{"formula": "GaBN2", "sg": "P3m1", "xc": "G0W0+BSE", "n_BSE(589 nm)": 2.371}